Calculated properties

- a free-standing (100) film of 8 cation layers cut from anatase (I41/amd) TiO2, 2×1 cell, with 4 NH3 taken up on each face per 72 Å² cell: r2SCAN on r2SCAN+rVV10 geometries (remark: not checked against measurements; these methods wrongly put other TiO2 phases below rutile) energy relative to the bulk rutile (P42/mnm) phase and free NH3 at 0 K -5.7 meV per cation, energy of the crystal that it was cut from relative to the bulk rutile (P42/mnm) phase -42.5 meV per cation